Compound  Space group  System  Functional  Remark  Result
TiNb₂Sn  #216  -  PBEsol  without LO-TO splitting  top zone-centre optical mode 242 cm-1
LaPd₈In₂(010) slab  #2  12.3-Å-thick slab  r²SCAN  -  average nearest-neighbour interatomic distance 2.753 Å; film thickness measured between the outermost atomic centers 11.63 Å; separation of the closest pair of atoms 2.716 Å
ordered Hf₀.₅Zr₀.₅Ta₀.₂₅Nb₀.₇₅Sn  #5  -  r²SCAN  -  average distance from Nb to its 8 nearest neighbors 2.901 Å; average distance from Ta to its 8 nearest neighbors 2.900 Å
MgCdZn₄S₂Se₄  #1  -  SevenNet-l3i5 (machine-learned potential)  -  Hill-averaged shear modulus G_H 19.26 GPa; Hill-averaged Young's modulus 51.85 GPa; maximum zone-centre phonon frequency ω_max of the modelled cell 315.0 cm-1; enthalpy of mixing ΔH_mix from the Cm end members MgZn₂SSe₂ and CdZn₂SSe₂ 0.647 meV per atom; Hill-averaged Poisson ratio 0.346; longitudinal sound velocity v_l (polycrystalline) 4.261 km/s
BaZnAl₃  #107  -  r²SCAN  -  DOS within ~0.4 eV of E_F 0.315 states/eV per atom
BaPtZn  P63/mmc  In substituting for Zn, 1 in 12  SevenNet-0 (machine-learned potential)  -  ΔE_sub -0.03 eV
Ti₂Rh₃Cu  #164  -  r²SCAN  -  V/N 13.9 A^3/atom
beta-cobalt pyroarsenate(110) slab  -  9.9-Å-thick slab  HISS  doubtful: the cells may differ in a second way, such as a distortion that only some of them made, so their differences needn't come from the stated change  ionization energy 8.84 eV
ZnGa4Al5  P2/m  (110) surface, 6.1 Å film  PET-OMat-S (machine-learned potential)  -  specific surface energy 0.62 J/m2
Al5GaTe6  Cm  -  r²SCAN+rVV10  doubtful  CBM effective mass 0.29 m0
CsK₂OsO₄  #119  -  r²SCAN  -  DOS within ~0.4 eV of E_F 0.353 states/eV per atom; spin polarization P close to the Fermi level 98.56 %
Fr2Pd3Te4  Fmmm  Cs substituting for Fr, 1 in 8  HSE06  doubtful: it includes the strain energy of another functional's geometry  ΔE_sub -0.13 eV
MgAg₃Ga₃(0001) slab  #148  10.4-Å-thick slab  r²SCAN+D3(BJ)  -  specific surface energy 1.21 J/m2
Ti₂V₂CN₃  #166  P_N (next to 6 V), 1 of 12 replaced  HSE06  -  DOS within ~0.4 eV of E_F 0.150 states/eV per atom; spin polarization P close to the Fermi level -38.36 %; net spin magnetization integrated over the cell 4.117 μB; highest spin moment of any atom 1.804 μB
W3MoSi8  P4/mmm  Fe substituting for Mo, 1 in 4  r²SCAN  -  a-axis length 3.206 Å; unit cell dimension c 15.57 Å; avg. dopant–NN distance (10 neighbors) 2.574 Å; relative variation of the volume per atom -0.522 %
calcium metavanadate  #12  Sn_V, 1 of 6 replaced  r²SCAN  -  length of lattice vector b 3.682 Å; unit cell dimension c 7.241 Å; avg. dopant–NN distance (5 neighbors) 2.003 Å